DFT results

| Crystal | Symmetry | System | Method | Remark | Result |
|---|---|---|---|---|---|
| imiterite (Ag2HgS2) | P21/c | (010) surface, 3.9 Å film | PBEsol | - | electron affinity 4.11 eV |
| Lu2Ge2O7 | C2/m | neutral vacancy on the germanium sublattice (V_Ge), 33-atom cell | r2SCAN-L | - | net spin moment of the cell 4 μB; largest spin moment on one atom 0.754 μB |
| Ca2Pt4Ga3Al | P-4m2 | neutral vacancy on the platinum sublattice (V_Pt) (site 2 of 3), 30-atom cell, from the pure elements | rev-vdW-DF2 | doubtful: it includes the strain energy of another functional's geometry | formation energy 1.76 eV |
| V2N | P42/mnm | - | mBEEF | - | density of states within about 0.4 eV of the Fermi level 0.815 states/eV per atom |
| WPd3Cu2(110) surface | P4/mmm | 7.8 Å film | PBEsol | - | calculated band gap 0.00 eV |
| Sr2AgGa | P4/mmm | - | HSE06 | - | density of states within about 0.4 eV of the Fermi level 0.570 states/eV per atom |
| LiCu2Ag2Zn4 | Immm | - | HSE06 | - | formation energy -0.08 eV/atom |
| Zr6CN2 | P-31m | (10-10) surface, 9.8 Å film | LDA | - | density of states within about 0.2 eV of the Fermi level 0.998 states/eV per atom |
| Sc2GaAlN4 | P2/m | Sn substituting for Al, 1 in 4 | SCAN | doubtful: it includes the strain energy of another functional's geometry | substitution energy 4.71 eV |
| UCoO4 | Imma | chromium-for-cobalt substitution (Cr_Co), 1 in 4 | HSE06 | - | calculated widest gap near the Fermi level 1.449 eV; calculated gap between filled and empty levels 1.449 eV; net spin moment of the cell 11 μB; largest spin moment on one atom 2.824 μB |
| Co3Al | Fm-3m | (110) surface, 4.0 Å film | HISS | doubtful: the cells may be in different spin or electronic states, so their differences needn't come from the stated change | magnetic moment 1.35 μB/atom |
| SrMg2PtGa(100) surface | I4mm | 6.6 Å film | MVS | - | work function 3.30 eV |